Calculated properties

Crystal	Case	Functional	avg. bond length (stretching bonds) [Å]
hydroxylated α-cristobalite SiO$_{2}$(101) (single silanols, 4.9 OH/nm²)	band of the O-H stretch of hydrogen-bonded OH bonded to Si (the higher in wavenumber of 2 such; one mode per cell) at the reacting site before the step O-Ru(C5H5)(CO)2* + H2O → O-Ru(OH)(CO)2* + CpH (earlier: RuCpEt(CO)2 binds at O-H and loses Et as C2H6), in-plane cell area of 1.6 nm²	PBEsol	0.990